DFT results

tetragonal Ag₂MnPbSe₄ [I4̄2m] by PBEsol+DMFT => largest persistent d-electron local moment in the paramagnet 4.335 μ_B, max. instantaneous d moment 4.401 μ_B